- NiCuAl (space group I4mm), Ga substituting for Al, 1 in 9: PET-OMat-S (machine-learned potential) substitutional energy 0.5 eV
- WNbS3Se (space group P3m1, #156), As_S (site 2 of 3), 1 out of 12: PET-OMat-S (machine-learned potential) (remark: doubtful: it includes the strain energy of another functional's geometry) substitutional energy 1.6 eV
- LiMg2Ga (space group Fm-3m), Ag substituting for Li, 1 in 8: PET-OMat-S (machine-learned potential) substitutional energy 0.2 eV
- ordered In0.6Al0.4As0.8Sb0.2 (space group P1, #1), Ge_In (site 1 of 3), 1 out of 9: r2SCAN meta-GGA (remark: doubtful) substitutional energy 1.5 eV